Calculated properties

When SrSnSe2 [R-3m] is calculated with DFT-LDA, the atomic volume is 28.0 Å3/atom.
When In2ZnGeN4 [Pm] is calculated with HISS, the atomic volume is 13.3 Å3/atom.